Crystal  Symmetry  System  Functional  Remark  Result
W–O bond cleavage in WO₂(OH)-OWO₂OH (a cluster model of WO₃) by F⁻ in aqueous solution  -  3 added explicit waters, c(etchant) = 1 mol/L, via initial addition of the new group to the metal  LC-ωPBE-D3(BJ)/SMD//B3LYP-D4  this method missed its lab check; includes the metal's uptake of water; the metal may hold too few waters; forms with a further bridge, which can be much lower, were left out  ΔG of the reactant complex vs. separated reactants (25 °C) -25.2 kJ mol⁻¹; activation free energy ΔG‡ from the isolated reactants to TS1 at 25 °C (H transfer with formation of the W-F bond) -5.8 kJ mol⁻¹; relative free energy ΔG of IM1 at 25 °C (bond still intact, new ligand other than water at the metal centre, separated reactants taken as zero) -60.8 kJ mol⁻¹; relative Gibbs energy of TS2 (hydrogen transfer, 25 °C, separated reactants as zero) -36.1 kJ mol⁻¹; second-intermediate free energy referenced to the free reactants (bond not yet broken, entering group other than water bonded to the metal, 25 °C) -39.4 kJ mol⁻¹; Gibbs free energy change from the isolated reactants to transition state 3 (tungsten–oxygen bond scission) at 25 °C -22.1 kJ mol⁻¹
loss of one H atom from adsorbed CH₂CH₂CCCHCHC to the Ir(211) surface, leaving CHCH₂CCCHCHC* and H*  -  -  rev-vdW-DF2  -  d(C–H) at the transition state for the bond being cleaved 1.56 angstrom; magnitude of the TS imaginary frequency with the slab atoms held fixed 813 cm^-1; Q_ads^TS (Bader, net) -0.80 e; change in forward activation energy on including zero-point energy -0.15 eV
m-hafnia  -  O monovacancy, charge +1, spin 1/2, on the O site with 3 Hf at a mean 2.08 Å, about C1 symmetry, nucleus: O with 4 Hf at 2.11 to 2.29 Å, 6.03 Å from the atom with the most spin  hybrid DFT (HSE06)  -  integrated p spin density inside the atomic PAW sphere 0.007 electrons
hydrogen-terminated 4H-SiC (0001) with bilayer-height steps  -  reaction NH2(g) + H* → NH3(g) (abstraction by a radical) at a surface C atom at a step's edge, 2.62 nm² simulation cell  RPBE//r²SCAN+rVV10  r2SCAN+rVV10 missed its lab check on barriers  activation barrier relative to the adsorbed state 0.30 eV; apparent activation energy (TS relative to the separated reactants) 0.29 eV; activation energy of the reverse reaction starting from the adsorbed products 0.77 eV; overall reaction barrier, maximum energy rise from any state to a subsequent state, including product desorption 0.30 eV
solid Sn(C9H15N2Si)Cl3 (C9H15N2Si has SMILES Cc1cccc([N-][Si](C)(C)C)n1)  -  molecular crystal, space group P1̄, Z = 4 in the primitive cell  r²SCAN-D4//rev-vdW-DF2  the same calculation in rev-vdW-DF2 missed its lab check on differences between like compounds  energy of sublimation in the static-lattice approximation 108.9 kJ mol⁻¹; sublimation enthalpy at 298 K, estimated as the static lattice energy magnitude minus 2RT 103.9 kJ mol⁻¹; D4 dispersion contribution to the static sublimation energy 67.9 kJ mol⁻¹
the gas-phase abstraction SiHCl3 + SiH3 → SiHCl2 + SiH3Cl  -  -  transition-state theory with Eckart tunneling on ωB97M-V//ωB97X-D3(BJ)  -  log10 of the high-pressure-limit rate constant (cm³ molecule⁻¹ s⁻¹) at 100 °C -24.7; log10 of the high-pressure-limit rate constant (cm³ molecule⁻¹ s⁻¹) at 200 °C -22.2; log10 of the high-pressure-limit rate constant (cm³ molecule⁻¹ s⁻¹) at 300 °C -20.6; log10 of the high-pressure-limit rate constant (cm³ molecule⁻¹ s⁻¹) at 400 °C -19.5
amorphous In-Zn-O with In:Zn = 2:1  -  O atom (bonded to 2 In and 1 Zn; 2.04 Å from the defect) at an O vacancy holding two H (charge +2; as one H on metal and a hydroxyl; the missing O was bonded to 4 In; nearest metals In at 2.1 Å, In at 2.2 Å, In at 2.7 Å, In at 3.1 Å and In at 3.5 Å)  LAK on r²SCAN geometries  such values missed their lab check; a learned potential made the glass; the sign means little, as η is near 1  C_Q (e²qQ/h) of ¹⁷O 3.90 MHz
Si(110):H (1 H per top Si)  -  etch step (*Si)(*SiH)2Si(OH) + H2O(g) → (*Si)(*SiH)Si(OH)2 + *SiH2 (H2O breaking the Si-Si chain bond), lateral cell size: 1.25 nm²  RPBE//r²SCAN+rVV10  not checked against measurements  ΔE_ads prior to reaction (< 0 when bound) -0.12 eV; reaction energy ΔEr (product relative to isolated reactants) 0.95 eV; ΔE_rxn (separated reactants → product, best site found) 0.83 eV
gaseous TaF4(OSiMe3)  -  name: tetrafluoro(trimethylsiloxo)tantalum  B2GP-PLYP-D3(BJ)//ωB97X-D3(BJ)  not checked against measurements  vertical ionization energy 11.13 eV; AIE (cation rearranges) 9.61 eV; adiabatic electron affinity Eea 0.68 eV; vertical detachment energy (VDE) of the anion 2.08 eV
H_i defect in amorphous In-Ga-Zn oxide, cation ratio In:Ga:Zn = 2:1:2  -  EF = EC, 28 sampled sites capable of trapping electrons  hybrid DFT (HSE06)  a learned potential made the glass  percentage of sites with q = +1 as the lowest-energy charge state 100 %
GaFBr + Br⁺ + 2e⁻ channel in the electron ionization of gas-phase GaFBr₂  -  -  B2GP-PLYP-D3(BJ)//ωB97X-D3(BJ)  not checked against measurements  thermochemical reaction threshold ΔE(0 K) 15.19 eV
InGaZnO₄ quenched into the amorphous state at 3 K ps⁻¹  -  Ga atom (bonded to 4 O at 1.78 to 1.89 Å), pristine, quenched model 8  DFT (r2SCAN)  such values missed their lab check; a learned potential made the glass  ⁷¹Ga NMR quadrupolar coupling parameter C_Q 16.2 MHz; asymmetry parameter of the nuclear quadrupole interaction 0.83
gas-phase electron-impact dissociative ionization e + IrO₂H → Ir(O)H⁺ + O + 2e  -  -  r²SCAN-D4//ωB97X-D3(BJ)  not checked against measurements  thermochemical reaction threshold ΔE(0 K) 15.47 eV
reaction of Si(NH₂)₂(OH)-NHSiH₃ (Si3N4 cluster model) with two HF in water to break the Si–N bond  -  3 extra explicit H2O, [preassociated etchant] = 1 M, associative mechanism  ωB97M-V/SMD//B3LYP-D4  this method missed its lab check  electronic energy of the third intermediate (an adduct) with respect to the isolated reactants -195.0 kJ mol⁻¹; Eel(TS4, H transfer) − Eel(separated reactants) -148.6 kJ mol⁻¹; ΔEel for separated reactants → Int4 (adduct) -153.5 kJ mol⁻¹; electronic energy of the fifth transition state relative to the separated reactants (H transfer) -140.2 kJ/mol; electronic energy of the fifth intermediate (adduct) relative to the separated reactants -154.4 kJ mol⁻¹; electronic energy of the sixth transition state relative to the separated reactants (Si-N breaks) -137.2 kJ/mol
aqueous conversion of [VCl(OH)2(H2O)3] (octahedral, triplet) to [VCl(OH)2(H2O)2] (trigonal bipyramidal, triplet)  -  equation balanced using liquid H2O  ωB97M-V/SMD//B3LYP-D4 with no outer waters  not checked against measurements  standard Gibbs energy change (ΔG°, 25 °C) 6.4 kJ mol⁻¹
gas-phase reaction Al(CH2CHCH2)Cl2 → AlHCl2 + CH2CCH2  -  -  rev-vdW-DF2//PBE0-D3(BJ)  the same calculation in ωB97M-V missed its lab check on main-group barriers; a bond opens before this saddle, over an unknown barrier  activation enthalpy ΔH‡ at 298 K, one step 166.4 kJ mol⁻¹
V₂N (divanadium nitride)  P3̄1m  vacancy-assisted Al migration, replacing vanadium, with a vanadium-site vacancy as its partner  RPBE on r²SCAN geometries  not checked against measurements; activation energies built on it missed their lab check  migration barrier within the (001) plane 2.51 eV; upper bound on the 3D migration barrier 2.67 eV; highest saddle-point energy for solute jumps, relative to the most stable solute–vacancy pair 1.19 eV
amorphous Si₂N₂O surface terminated with 1.7 NH₂, 3.4 OH and 3.4 NH groups per nm²  -  reaction O-H* + HfCl4 → O-HfCl3* + HCl at a full inhibitor layer of (dimethylamino)trimethylsilane (bound by SiMe3(NMe2) + H* → SiC3H9* + C2H7N; 2.5 per nm²), 1.18 nm² periodic slab model  optB88-vdW//r²SCAN+rVV10  not checked against measurements; from a constrained structure, not a true saddle; its edge-sharing tetrahedra may be unusually reactive; one patch of a glass that a learned potential made; the slab has a lower form  apparent barrier (transition state vs. separated reactants) 1.65 eV; activation energy from the adsorbed state 2.21 eV; ΔETS = ETS(with inhibitor) − ETS(without inhibitor), best site on each surface 2.62 eV
free pair of neutral boron and neon atoms  -  spin treatment: unrestricted, state: lowest found  scalar-relativistic r²SCAN  -  2M_S at R = 2 Å 1; 2M_S at R = 2.2 Å 1; 2M_S at R = 2.4 Å 1; 2M_S at R = 2.6 Å 1
MoC  P-6m2  Ru migration by the vacancy mechanism, on C's site, paired with a vacancy of C  RPBE on r²SCAN geometries  not checked against measurements; an upper bound; activation energies built on it missed their lab check  migration barrier within the (001) plane 2.84 eV; upper bound on the 3D migration barrier 4.19 eV; highest saddle-point energy for solute jumps, relative to the most stable solute–vacancy pair 1.00 eV
free pair of neutral sodium and calcium atoms  -  spin treatment: unrestricted, state: lowest found  scalar-relativistic CCSD(T)  unlike r2SCAN's  2M_S at R = 0.45 Å 3; 2M_S at R = 0.7 Å 1
free pair of neutral bromine and cesium atoms  -  lowest-energy state found, classical scattering from the repulsive branch, as a function of c.m. collision energy  scalar-relativistic MP2  not checked against measurements  momentum-transport cross section for collisions at 100 eV 5.72 Å²; momentum-transport cross section for collisions at 300 eV 3.44 Å²
amorphous multicomponent oxide with In, Ga and Zn cations in a mole ratio of 10:1:1  -  Ga atom (bonded to 5 O at 1.89 to 2.15 Å), pristine, quenched model 2  LAK on r²SCAN geometries  such values missed their lab check; a learned potential made the glass  ⁷¹Ga NMR quadrupolar coupling parameter C_Q 15.4 MHz
gaseous VO(OMe)3⁻  -  doublet, anion of: trimethoxooxovanadium  ωB97X-D3(BJ)  -  zero-point energy EZP 3.455 eV